Q: What does r²SCAN+rVV10 give for Rb2SrCl6 (C2/m, #12)?
A: The electrons per atom (filled shells, Rb 4p) is 6.0, the band centre from the valence band top (filled shells, Rb 4p) is -8.46 eV, the electrons per atom (filled shells, Cl 3p) is 5.5 and the band centre from the valence band top (filled shells, Cl 3p) is -1.22 eV.

Task: estimate the r²SCAN+rVV10 result for K2CeCu2Se4 (C2/m).
Answer: band centre from the valence band top (filled shells, Cu 3d) -2.08 eV, electrons per atom (filled shells, Se 4p) 4.8 and band centre from the valence band top (filled shells, Se 4p) -2.88 eV

Q: What does r2SCAN give for Gd5Ga3 (P4/ncc, #130)?
A: The colour CIELAB (L*) is 75, the colour CIELAB (a*) is 1, the colour CIELAB (b*) is 5 and the colour CIELAB (C*) is 5.

Q: What does r²SCAN+rVV10 give for the 119Sn Mössbauer spectrum of Na2SnBr6 (P-31m)?
A: The isomer shift against CaSnO3 or SnO2 (Sn) is 1.04 mm/s, the quadrupole splitting (Sn) is 0.00 mm/s, the field gradient Vzz (Sn) is -0.006 ×10²¹ V/m² and the field gradient's asymmetry (Sn) is 0.00.

Task: estimate the r2SCAN result for Pt15AgZn4 (P4/mmm, #123).
Answer: unscreened plasma energy of free electrons 5.37 eV, least unscreened plasma energy over polarisations 5.09 eV, plasmonic quality −ε1/ε2 at 633 nm 0.51, sunlight absorbed by an opaque piece 28 %, daylight through a 10 nm film 19 % and width of hyperbolic range 0.00 eV

Q: What does r2SCAN give for TiTa2W5 (I4/mmm)?
A: The formation energy is -0.05 eV per atom.

Task: estimate the r2SCAN result for Ba2LaBiO6 (Fm-3m).
Answer: formation energy -2.57 eV per atom

Q: What does r²SCAN+U give for CoMn4O8 (C2/m, #12)?
A: The bulk over shear modulus is 1.83, the longitudinal sound speed is 6.42 km/s, the transverse sound speed is 3.61 km/s, the mean sound speed is 4.01 km/s, the Debye temperature is 533 K and the minimum lattice thermal conductivity is 1.5 W/(m K).